| formula | space group | case | theory | remark | result |
|---|---|---|---|---|---|
| electron-impact ion-pair formation from gas-phase ZnBrI giving ZnBr⁺ and I⁻ | - | - | ωB97M-V//ωB97X-D3(BJ) | not checked against measurements | thermochemical threshold energy at 0 K 8.88 eV |
| ordered Hf0.5Zr0.5O2 | Pc | La_Zr, polar orthorhombic phase, Hf and Zr in alternate (001) planes, charge 0, spin 1/2, about C1 symmetry, nucleus: La with 8 O at 2.30 to 2.94 Å, part of the defect, 2.32 Å from the atom with the most spin | HSE06 hybrid DFT | a lower, rearranged state exists | net spin on the atom (in its Voronoi cell) 0.031 electrons; net s spin on the atom (in its PAW sphere) 0.004 electrons; net p spin on the atom (in its PAW sphere) 0.019 electrons; net d spin on the atom (in its PAW sphere) 0.006 electrons; net f spin on the atom (in its PAW sphere) 0.005 electrons |
| bare TiN(100) surface | - | reaction MoCl5 → MoCl4* + Cl* at a full inhibitor layer of methanethiol (bound by MeSH → CH3S* + ½ H2; 6.2 per nm²), in-plane cell area 1.78 nm², pressure of the gas 10 Pa | transition-state theory on r2SCAN+rVV10 | not checked against measurements; from a constrained structure, not a true saddle; other bonds change too; the rate leaves out the wait in a deeper state, so may be far too fast; the top may be a constrained point on the way into the layer; with estimated vibrations | log10 of the reverse rate constant in s⁻¹ (400 °C) 2.6 |
| non-crystalline InGaZnO4 | - | H atom (of a hydroxyl; nearest O at 0.978 and 2.00 Å; its O has Zn at 1.99 Å (which has 4 O), In at 2.18 Å (6 O), Zn at 2.31 Å (5 O)) at interstitial H (charge +1; as a hydroxyl; nearest metals Zn at 2.3 Å, In at 2.5 Å, Zn at 2.6 Å, Ga at 2.6 Å and Zn at 2.8 Å) | r2SCAN meta-GGA | such values missed their lab check, which had only other elements; a learned potential made the glass | quadrupole coupling C_Q of ²H 0.255 MHz; field-gradient asymmetry η 0.06 |